Simulation summary

formula; symmetry; system; theory; remark; result; observed
HgP₄; P2₁/c; S_P center (next to 2 P), 1 of 24 replaced; r2SCAN; -; substitution energy 0.74 eV; -
rhodochrosite (manganese carbonate); -; Ga_Mn center, 1 of 8 replaced; r2SCAN; -; "total magnetic moment per cell 4 μ_B; highest spin moment of any atom 4.554 μ_B"; -
Mg₆CdZnO₈; P2/m; neutral V_Mg center (site 4 of 4), simulation box of 32 atoms; WC; -; "total magnetic moment per cell 1.998 μ_B; highest spin moment of any atom 0.245 μ_B"; -
tetragonal tungsten disilicide; -; Nb_W center, (001)-oriented, in-plane biaxial strain of +2%, 1 of 9 sites doped; PBEsol; -; "cell parameter a 3.266 Å; lattice parameter c 7.809 Å; mean dopant–neighbour distance over the 10 closest atoms 2.649 Å; volume change per atom 0.518 %"; -
AuGaTe₂; R3m; (11-20) surface, t_film = 6.8 Å; PBEsol; -; IP 4.88 eV; -
Mg₂TiGeO₆; R3; neutral Mg_Ge center, simulation box of 40 atoms; PBEsol; -; "average outward breathing displacement of the defect's nearest neighbours 0.134 Å; maximum change in position of a host atom 0.167 Å"; -
HfZrBr₈; P2; -; optB88-vdW; doubtful; hole effective mass (harmonic mean over directions) 1.313 m₀; -
Ge₂Si; Imma; (100) surface, 5.9 Å layer with hydrogen surface passivation; r2SCAN; -; "z_max − z_min of the non-H nuclei in the slab 3.920 Å; minimum pair distance r_min (H atoms omitted) 2.343 Å"; -
TaVC2; R-3m; -; r2SCAN; -; density of states N(E) averaged over approximately E_F ± 0.4 eV 0.409 states/eV per atom; -
CdZnSe2; R3m; neutral Zn vacancy, 28-atom cell, from the pure elements; PBE; -; energy of formation 3.22 eV; -
brookite titanium dioxide; Pbca; (010) surface, t_film = 9.2 Å; PBEsol; -; calculated band gap E_g 2.63 eV; bulk TiO2 (brookite, Pbca): band gap 3.2 eV (approximate)
GeSiO4; P21; (001) surface, 21.1 Å film; PBEsol; -; "mean distance to the closest neighbouring atom 1.653 Å; slab thickness between the outermost nuclei 20.74 Å; shortest interatomic distance 1.619 Å"; -
YGa₂; P6/mmm; (11-20) surface, t_film = 4.2 Å; PBEsol; doubtful; density of states N(E) averaged over approximately E_F ± 0.2 eV 0.917 states/eV per atom; -
La₂ScAlO₆; Cm; -; PBEsol; -; "highest Gamma-point phonon wavenumber of the calculated cell 639.6 cm⁻¹; energy of mixing ΔE_mix (reference states: LaScO₃ and LaAlO₃, both in space group C2/m) 17.32 meV atom⁻¹; hole effective mass (harmonic mean over directions) 2.338 m₀; Voigt–Reuss–Hill shear modulus 49.37 GPa; E_VRH 130.6 GPa; Poisson's ratio (Hill) 0.323"; -
NbO₂ (niobium dioxide); -; neutral V_Nb center in a sheet, supercell of 36 atoms at an in-plane biaxial strain of +1%; PBE; doubtful; density of states N(E) averaged over approximately E_F ± 0.4 eV 0.190 states/eV per atom; -
NiCu₂Al₃; -; (10-10)-oriented film, thickness ≈ 7 Å, indexed as {211} in the underlying cubic cell, Co substituted for the outermost Al; PBE; -; "density of states N(E) averaged over approximately E_F ± 0.2 eV 0.818 states/eV per atom; spin polarization near E_F -34.66 %; highest spin moment of any atom 1.127 μ_B"; -
BiSbSe2Te; R3m; sheet, 1 layer; r2SCAN+D3(BJ); -; cleavage energy 0.34 J m-2; -
W₂S₃Se; Pmn2₁; Bi_Se center, 1 of 4 replaced; PBE; doubtful: the moment doesn't fit the electron count, so bands are partly filled on this k-mesh; "calculated maximum bandgap in the neighbourhood of the Fermi energy 0.401 eV; calculated E_gap (HOMO-LUMO) 0.000 eV"; -
FeCo₄; I4/mmm; (110) surface, t_film = 5.2 Å; revPBE; doubtful: it includes the strain energy of another functional's geometry; E_surf 2.52 J m-2; -
LuNbO₄ (lutetium niobate); P2₁; (001) surface, t_film = 16.0 Å; PBE; -; "mean distance to the closest neighbouring atom 2.012 Å; slab thickness between the outermost nuclei 14.94 Å; shortest interatomic distance 1.903 Å"; -
InGa₃N₄; P3m1; O_N center (site 1 of 4), 1 of 16 replaced; PBEsol; -; "cell parameter a 3.255 Å; lattice parameter c 10.79 Å; mean dopant–neighbour distance over the 4 closest atoms 2.095 Å; volume change per atom 0.306 %"; -
VWSi₄; C2/m; -; r2SCAN; -; atomic volume 13.0 A^3/atom; -
In₄PAs₂Sb; P3m1; neutral V_In center (next to 3 As and 1 Sb), simulation box of 32 atoms; r2SCAN; -; "average outward breathing displacement of the defect's nearest neighbours -0.252 Å; maximum change in position of a host atom 0.400 Å"; -
Na₄Fe₃ZnAs₄; Pmm2; -; WC; doubtful: it includes the strain energy of another functional's geometry; enthalpy of formation -0.24 eV/atom; -